Simulation summary

Na2TlAs (P21/m, #11), (010) slab, 4.5 Å thin film by r2SCAN+D4 => electron affinity 2.1 eV
CaTi2N3 (Immm), (010) surface, 10.3 Å film by PBEsol => work function 3.0 eV
Ti2Pd2Sn (R-3m, #166), (0001) slab, 9.5 Å thin film by r2SCAN => density of states within about 0.2 eV of the Fermi level 0.538 states/eV per atom, spin polarisation near the Fermi level 31.19 %, largest spin moment on one atom 0.840 μB
Cd2SnGePSb3 (P1, #1) by r2SCAN => density 5.495 g/cm³, mean distance to the nearest neighbour 2.556 Å, lattice constant a 6.288 Å, lattice constant b 6.359 Å, lattice constant c 7.538 Å, mean distance from Sn to its 4 nearest neighbours 2.758 Å